| Compound | Symmetry | System | Method | Remark | Result |
|---|---|---|---|---|---|
| PtCrO₂ | C2/m, No. 12 | - | DFT (PBEsol) | - | N(E) within ~0.4 eV of E_F 0.188 states/eV per atom; maximum site-projected spin moment 2.564 μ_B |
| Co2Al13Pb | Amm2 | - | DFT (PBEsol) | - | N(E) within ~0.4 eV of E_F 0.524 states/eV per atom |
| CaPb | P4/mmm, No. 123 | - | r²SCAN+rVV10 | - | N(E) within ~0.4 eV of E_F 0.369 states/eV per atom |
| HfSi5C3Ge3 | Pm | - | r2SCAN meta-GGA | - | N(E) within ~0.4 eV of E_F 0.265 states/eV per atom |
| ZrWMo₂S₈ | Pmm2, No. 25 | -1% uniaxial strain along [100] | optB88-vdW | doubtful: the average over energy may be far from the value at the Fermi level itself, and can even change the other way | N(E) within ~0.4 eV of E_F 0.304 states/eV per atom |
| Zr₃Al₃C₅ | P6₃/mmc, No. 194 | at 1.5 GPa | r2SCAN meta-GGA | - | N(E) within ~0.4 eV of E_F 0.085 states/eV per atom |
| NbMoReWS8 | Pmm2 | +1% biaxial strain in the (010) plane | PBE+D3(BJ) | - | N(E) within ~0.4 eV of E_F 0.352 states/eV per atom; ΔE vs. the undeformed cell 2.188 meV/atom; average of the two in-plane principal stresses (tension taken as positive) 2.267 GPa |
| WMo3Si8 | C2/m | -1.6% biaxial strain in the (001) plane | r2SCAN meta-GGA | - | N(E) within ~0.4 eV of E_F 0.091 states/eV per atom; ΔE vs. the undeformed cell 12.23 meV/atom; average of the two in-plane principal stresses (tension taken as positive) -9.239 GPa |
| ScCo₆Ge₆ | P6/mmm, No. 191 | - | DFT-LDA | - | N(E) within ~0.4 eV of E_F 0.692 states/eV per atom |
| NbWMoC₃ | P6̄m2, No. 187 | P-6m2 order with 0% unlike pairs | DFT (PBE) | - | N(E) within ~0.4 eV of E_F 0.377 states/eV per atom |
| FeCu₃ | P4/mmm, No. 123 | +2.4% biaxial strain in the (001) plane | DFT (PBE) | - | N(E) within ~0.4 eV of E_F 1.059 states/eV per atom; maximum site-projected spin moment 2.715 μ_B |
| Ba₄As₃ | I4̄3d, No. 220 | -4.5% uniaxial strain along [001], other dimensions held | PBE+D4 | - | N(E) within ~0.4 eV of E_F 0.636 states/eV per atom; ΔE vs. the undeformed cell 15.67 meV/atom; uniaxial stress (tension positive) -3.335 GPa |
| Ru₅Rh | Pmm2, No. 25 | +4.5% uniaxial strain along [100], other dimensions held | DFT (PBE) | - | N(E) within ~0.4 eV of E_F 0.993 states/eV per atom; ΔE vs. the undeformed cell 41.74 meV/atom; uniaxial stress (tension positive) 19.88 GPa |
| Ta₅WC₆ | Cmmm, No. 65 | -1.5% uniaxial strain along [001], other dimensions held | DFT (PBE) | - | N(E) within ~0.4 eV of E_F 0.342 states/eV per atom; uniaxial stress (tension positive) -13.00 GPa |
| ZrNbF₆ | I4/mmm, No. 139 | on the lattice of ZrVF6 | r²SCAN+rVV10 | doubtful | N(E) within ~0.4 eV of E_F 0.773 states/eV per atom |
| C36 TiCo₂ | P6₃/mmc, No. 194 | - | optB86b-vdW | - | N(E) within ~0.4 eV of E_F 1.392 states/eV per atom; spin polarization near the Fermi level -7.12 %; maximum site-projected spin moment 0.274 μ_B |